Calculated properties

Formula, Case, Theory, Remark, Thermochemical threshold Eth(0 K) [eV]
gas-phase dissociative electron attachment e⁻ + AlF3(NCMe) → AlF2(NCMe) + F⁻, NCMe: acetonitrile, CCSD(T)//ωB97X-D3(BJ), not checked against measurements, 3.87
gas-phase dissociative electron attachment e⁻ + BCl3(NHMe2) → BCl2(NHMe2)⁻ (as loosely held pieces) + Cl, -, r²SCAN-D4//ωB97X-D3(BJ), not checked against measurements, 4.71
gas-phase DI channel e⁻ + N2H → 2e⁻ + N2⁺ + H, parent molecule: diazenyl radical, CCSD(T)//ωB97X-D3(BJ), not checked against measurements; the neutral has a lower form, 15.15
gas-phase dissociative ionization e⁻ + Y(SMe)3 → Y(SMe)2 + SMe⁺ + 2 e⁻, -, ωB97M-V//ωB97X-D3(BJ), not checked against measurements, 13.07
gas-phase dissociative ionization e⁻ + nPrCHO → CH2CH2CHO + CH3⁺ + 2 e⁻, parent molecule: butanal, r²SCAN-D4//ωB97X-D3(BJ), -, 13.54
the gas-phase dissociative electron attachment e⁻ + IrHCl3 → IrHCl2 + Cl⁻, -, ωB97M-V//ωB97X-D3(BJ), not checked against measurements, -1.25
gas-phase DI channel e⁻ + GeF2I2 → 2e⁻ + GeFI2⁺ + F, -, B2GP-PLYP-D3(BJ)//ωB97X-D3(BJ), not checked against measurements, 12.94
gas-phase ion-pair dissociation e⁻ + SiH2(NH2)2 → SiH(NH2)2⁺ + H⁻ + e⁻, -, PBE0-D3(BJ)//ωB97X-D3(BJ), not checked against measurements, 9.09
gas-phase dissociative electron attachment e⁻ + SnMeCl2 → SnMeCl + Cl⁻, -, ωB97M-V//ωB97X-D3(BJ), not checked against measurements, -1.07
gas-phase dissociative electron attachment e⁻ + ZrH(NHMe)3 → ZrH(NHMe)2 + NHMe⁻, -, ωB97M-V//ωB97X-D3(BJ), not checked against measurements, 3.73
gas-phase ion-pair dissociation e⁻ + CFClBr2 → CFClBr⁺ + Br⁻ + e⁻, -, CCSD(T)//ωB97X-D3(BJ), not checked against measurements, 7.35
the gas-phase dissociative electron attachment e⁻ + SnCl3(acac) → SnCl3⁻ + acac, acac: acetylacetonato, r²SCAN-D4//ωB97X-D3(BJ), not checked against measurements, -0.98
dissociative electron attachment to gas-phase FeF producing Fe⁻ and F, -, PBE0-D3(BJ)//ωB97X-D3(BJ), not checked against measurements; a ground state's spin is unsure, 4.53
gas-phase electron-impact dissociative ionization SnFCl2 + e⁻ → Cl⁺ + SnFCl + 2e⁻, -, r²SCAN-D4//ωB97X-D3(BJ), not checked against measurements, 14.93
gas-phase DI channel e⁻ + CrOCl3 → 2e⁻ + CrOCl2⁺ + Cl, -, B2GP-PLYP-D3(BJ)//ωB97X-D3(BJ), not checked against measurements; spin-contaminated, 12.66
gas-phase ion-pair formation e⁻ + TiCp(OH)3 → TiCp(OH)2⁺ + OH⁻ + e⁻, -, ωB97M-V//ωB97X-D3(BJ), not checked against measurements, 8.99
the gas-phase dissociative electron attachment e⁻ + CFI2 → CFI⁻ + I, -, ωB97M-V//ωB97X-D3(BJ), not checked against measurements, -0.25
the gas-phase dissociative ionization e⁻ + ReOF2 → ReF2⁺ + O + 2 e⁻, -, B2GP-PLYP-D3(BJ)//ωB97X-D3(BJ), not checked against measurements, 16.15
gas-phase ion-pair formation e⁻ + SiCl2(NMe2) → SiCl(NMe2)⁺ + Cl⁻ + e⁻, -, r²SCAN-D4//ωB97X-D3(BJ), not checked against measurements, 7.70
gas-phase dissociative ionization e⁻ + Bi(vinyl)3 → Bi(vinyl)2⁺ + C2H3 + 2 e⁻, -, B2GP-PLYP-D3(BJ)//ωB97X-D3(BJ), not checked against measurements, 9.32
the gas-phase ion-pair formation e⁻ + Ti(C5Me5)(OMe)3 → Ti(C5Me5)(OMe)2⁺ + OCH3⁻ + e⁻, -, B2GP-PLYP-D3(BJ)//ωB97X-D3(BJ), not checked against measurements, 8.02
the gas-phase dissociative ionization e⁻ + C2F5CH2OH → C2F5 + CH2OH⁺ + 2 e⁻, "parent molecule: 2,2,3,3,3-pentafluoro-1-propanol", r²SCAN-D4//ωB97X-D3(BJ), -, 11.31
the gas-phase dissociative ionization e⁻ + Mo(CF3)Cl5 → Mo(CF3)Cl4⁺ (rearranged) + Cl + 2 e⁻, -, B2GP-PLYP-D3(BJ)//ωB97X-D3(BJ), not checked against measurements, 10.29
O⁻ production by DEA to gas-phase TaO(NH2)2 with Ta(NH2)2 as the neutral fragment, -, CCSD(T)//ωB97X-D3(BJ), not checked against measurements, 6.86